With SCAN+rVV10, we obtain for a two-dimensional crystal of platinum disulfide (Pbca) (1 monolayer) an electron affinity of 3.59 eV.